Simulation summary

Q: What does r²SCAN give for a neutral missing carbon atom in V2GaC MAX phase (at the C-rich extreme)?
A: The unrelaxed formation energy E_f is 2.53 eV and the Δμ_tot is 0.0 μB.

Task: estimate the HSE result for lanthanum incorporated on the barium sublattice in BaMg2P2 (P-3m1, #164).
Answer: (+/0) CTL above the VBM 1.76 eV and (+/0) CTL below the CBM 0.03 eV